Computed values

Task: estimate the r²SCAN result for Ca47NiSn16O16 (space group Fmm2) (remark: the magnetic order is undecided).
Answer: largest atomic magnetic moment 0.73 μ_B, Js 0.01 T, spin polarization ratio at the Fermi energy (absolute value) 7 % and energy gain of the FM state over the most stable alternative spin configuration 1 meV per magnetic atom

Task: estimate the r²SCAN result for Pd2Gd3 (space group Pbam) (remark: the magnetic order is undecided).
Answer: largest atomic magnetic moment 7.20 μ_B, Js 0.00 T, spin polarization ratio at the Fermi energy (absolute value) 0.00 % and energy gain of the FM state over the most stable alternative spin configuration -2 meV per magnetic atom